Calculated properties

When ZrHfN2 [P-6m2, hexagonal] is calculated with PET-MAD-S 1.6 (machine-learned potential), the ΔE relative to the P3m1 configuration is 3.325 meV/atom.
We ran DFT-PBEsol on AlBP2 [P1] (P1 order) and found that its ΔE relative to the P3m1 configuration is -42.12 meV/atom.
When W2S3Se [P-6m2, hexagonal] (P-6m2-ordered, unlike-pair fraction 15%) is calculated with rev-vdW-DF2 (remark: doubtful: it includes the strain energy of another functional's geometry), the ΔE relative to the P3m1 configuration is 2.642 meV/atom.
When Mo2S3Se [P-6m2, hexagonal] is calculated with r2SCAN+rVV10 (remark: doubtful: it includes the strain energy of another functional's geometry), the ΔE relative to the P3m1 configuration is 2.213 meV/atom.
We ran rev-vdW-DF2 on W2SSe3 [P-6m2] and found that its ΔE relative to the P3m1 configuration is 1.015 meV/atom.
When Mo2SSe3 [P-6m2] is calculated with PET-OMat-S+D3(BJ) (machine-learned potential), the ΔE relative to the P3m1 configuration is 2.319 meV/atom.
We ran DFT (r2SCAN) on NbZrN2 [P-3m1, trigonal] (remark: doubtful) and found that its ΔE relative to the P3m1 configuration is 8.752 meV/atom.
We ran GFN1-xTB (tight binding) on GaAlAs2 [Pmn2_1, orthorhombic] and found that its ΔE relative to the P3m1 configuration is -1.088 meV/atom.
When MoSSe [P63mc] is calculated with PET-MAD-S 1.6+D3(BJ) (machine-learned potential), the ΔE relative to the P3m1 configuration is -2.546 meV/atom.
When Ga4SeS3 [P-3m1, trigonal] (P-3m1-ordered, unlike-pair fraction 0%) is calculated with PET-OMat-S+D3(BJ) (machine-learned potential), the ΔE relative to the P3m1 configuration is 0.048 meV/atom.
We ran DFT (r2SCAN) on Al2NbTi3C2 [P-6m2, hexagonal] (remark: doubtful: it includes the strain energy of another functional's geometry) and found that its ΔE relative to the P3m1 configuration is -0.016 meV/atom.
When AlScN2 [Pmc2_1, orthorhombic] (Pm-ordered, unlike-pair fraction 67%) is calculated with DFT (r2SCAN) (remark: doubtful: it includes the strain energy of another functional's geometry), the ΔE relative to the P3m1 configuration is -55.36 meV/atom.
We ran DFT (r2SCAN) on TiZrHfN3 [P-3m1, trigonal] (P-3m1-ordered, unlike-pair fraction 0%) (remark: doubtful: it includes the strain energy of another functional's geometry) and found that its ΔE relative to the P3m1 configuration is 5.175 meV/atom.
We ran PET-OMAD-S (machine-learned potential) on Ti2SSe3 [P-3m1, trigonal] (P-3m1-ordered, unlike-pair fraction 25%) (remark: doubtful: it includes the strain energy of another functional's geometry) and found that its ΔE relative to the P3m1 configuration is -0.118 meV/atom.
We ran PBE+D3(BJ) on Al4SeS3 [P-6m2, hexagonal] and found that its ΔE relative to the P3m1 configuration is -0.005 meV/atom and its harmonic average of the effective mass of holes over crystal directions is 0.572 mₑ.
When NbTaTiC3 [P-3m1, trigonal] (P-3m1-ordered, unlike-pair fraction 0%) is calculated with PET-OMat-S (machine-learned potential), the ΔE relative to the P3m1 configuration is 2.894 meV/atom.
When WSSe [P-3m1, trigonal] (P-3m1-ordered, unlike-pair fraction 15%) is calculated with GFN1-xTB (tight binding) (remark: doubtful: it relaxed to a cell whose proportions differ from the given one's by over 8%), the ΔE relative to the P3m1 configuration is -6.847 meV/atom.
We ran DFT (r2SCAN) on PtSSe [Cm, monoclinic] (Cm ordering) (remark: doubtful: it includes the strain energy of another functional's geometry) and found that its ΔE relative to the P3m1 configuration is -5.625 meV/atom.
When AlInN2 [Cm, monoclinic] (Cm-ordered, unlike-pair fraction 58%) is calculated with PBE+D3 (remark: doubtful: it includes the strain energy of another functional's geometry), the ΔE relative to the P3m1 configuration is -45.19 meV/atom.
When ScTiN2 [R-3m] is calculated with PET-OMat-S (machine-learned potential), the ΔE relative to the P3m1 configuration is -4.754 meV/atom.
We ran DFT-PBEsol on MoWNbC3 [P-6m2, hexagonal] (P-6m2-ordered, unlike-pair fraction 0%) (remark: doubtful) and found that its ΔE relative to the P3m1 configuration is 10.77 meV/atom.
We ran MACE-MPA-0 (machine-learned potential) on Zn2SeTe [Cm] and found that its ΔE relative to the P3m1 configuration is 0.158 meV/atom.
We ran DFT (r2SCAN) on ZnCdO2 [P1, triclinic] (remark: doubtful: it includes the strain energy of another functional's geometry) and found that its ΔE relative to the P3m1 configuration is -24.44 meV/atom.
We ran DFT-PBE on ZrRbCsF6 [P-3m1, trigonal] (P-3m1-ordered, unlike-pair fraction 100%) and found that its ΔE relative to the P3m1 configuration is 0.151 meV/atom.
When Zr2CN [P-3m1, trigonal] is calculated with MACE-MPA-0 (machine-learned potential), the ΔE relative to the P3m1 configuration is 18.35 meV/atom.
When In4Se3S [P-3m1] (P-3m1 order with 0% unlike pairs) is calculated with PBE+D3(BJ), the ΔE relative to the P3m1 configuration is -0.346 meV/atom.
We ran DFT-PBE on VTiHfN3 [P-3m1, trigonal] (P-3m1-ordered, unlike-pair fraction 0%) (remark: doubtful: it includes the strain energy of another functional's geometry) and found that its ΔE relative to the P3m1 configuration is 5.165 meV/atom.
We ran PET-MAD-S 1.6+D3(BJ) (machine-learned potential) on Hf5S6Se4 [P-3m1, trigonal] (P-3m1-ordered, unlike-pair fraction 20%) and found that its ΔE relative to the P3m1 configuration is -0.609 meV/atom.
We ran PBE+D3(BJ) on Sn2SSe3 [P-3m1, trigonal] (P-3m1-ordered, unlike-pair fraction 12%) and found that its ΔE relative to the P3m1 configuration is 0.232 meV/atom.
We ran DFT-PBEsol on Hf3Zr5N8 [P-6m2] (P-6m2 order with 38% unlike pairs) (remark: doubtful: it includes the strain energy of another functional's geometry) and found that its ΔE relative to the P3m1 configuration is -0.490 meV/atom.
We ran DFT (LDA) on Cr2Mo2CN3 [P-6m2, hexagonal] (P-6m2-ordered, unlike-pair fraction 20%) (remark: doubtful: it includes the strain energy of another functional's geometry) and found that its ΔE relative to the P3m1 configuration is -0.230 meV/atom.
We ran DFT (LDA) on SnRbCsF6 [P-3m1, trigonal] (P-3m1-ordered, unlike-pair fraction 0%) and found that its ΔE relative to the P3m1 configuration is -3.835 meV/atom.